Computed values

Compound; Case; Theory; Remark; s-orbital spin population in the atom's PAW sphere [electrons]; on-site p spin magnetisation within the PAW radius [electrons]; d-projected spin population within the atomic PAW sphere [electrons]
am-InGaZnO4; "Zn atom (neighbours O at 1.90, 1.91, 1.99 and 2.03 Å; nearest metal Zn at 2.86 Å; 4.37 Å from the defect) at an O vacancy holding two H (charge +1; as two H on metals; the missing O was bonded to 3 In and 1 Zn; nearest metals Zn at 1.7 Å, In at 2.3 Å, In at 2.3 Å, In at 2.5 Å and Zn at 3.0 Å)"; r2SCAN; "a learned potential made the glass; the structure isn't a minimum in HSE06; this form is never the stable one in HSE06"; 0.001; 0.003; 0.004